| formula | system | method | remark | result |
|---|---|---|---|---|
| α-cristobalite SiO2(101) with 4.9 Q3 silanols (single Si-OH) per nm² | reaction O-WF5* + H2O2 → O-WF4(OOH)* + HF (co-reactant's ligand exchange; following O-H* + WF6 → O-WF5* + HF; the grafted W is bonded to one O of the surface), slab model with a 1.63 nm² lateral cell | ωB97M-V//r2SCAN+rVV10 | r2SCAN+rVV10 missed its lab check on barriers; a lower path may exist | activation barrier relative to the adsorbed state 1.01 eV; transition-state energy relative to the separated reactants 0.33 eV; reverse activation barrier measured from the adsorbed final state 0.03 eV; maximum uphill energy along the full pathway through desorption, from any state to any later one 1.09 eV |
| (2×1) Si(100) with F on every dimer atom, one each | etch step (*Si)2(*SiF)Si• + SF6(g) → (*Si)2(*SiF)SiF + SF5(g) (the dangling bond taking F from SF6), periodic surface cell, 1.18 nm² in area | HSE06-D3(BJ)//r2SCAN+rVV10 with a ωB97M-V cluster correction | r2SCAN+rVV10 missed its lab check on barriers; semilocal DFT tends to lower or remove radicals' barriers | activation barrier relative to the adsorbed state 0.82 eV; transition-state energy relative to the separated reactants 0.60 eV; effective activation energy E_a,eff (largest uphill climb from any state to a later one, desorption included) 0.82 eV |
| H-covered Si(001)-(2×1) with rebonded SB step edges, apart from the reacting sites | reaction SiH3CH3(g) → SiH2CH3* + H* (dissociative adsorption; SiH2CH3 goes to the Ge atom and H to the Si atom) at two neighbouring rebonded atoms at a step's foot (bare Si and bare Ge), slab model with a 4.73 nm² lateral cell | rev-vdW-DF2//r2SCAN+rVV10 | r2SCAN+rVV10 missed its lab check on barriers | activation barrier relative to the adsorbed state 0.24 eV; transition-state energy relative to the separated reactants -0.48 eV; E_a,rev 1.79 eV |
| β-Si3N4(10-10) (NH2: 4.5 nm⁻², NH: 4.5 nm⁻²) | etch step (*N)3Si(NH2) + H2O(g) → (*N)3Si(OH) + NH3(g) (H2O replacing NH2), simulation box with 1.32 nm² in-plane area | RPBE//r2SCAN+rVV10 | r2SCAN+rVV10 missed its lab check on barriers | activation barrier relative to the adsorbed reactants 1.44 eV; transition-state energy relative to the separated reactants 1.25 eV; E(TS) − E(adsorbed products) 1.94 eV |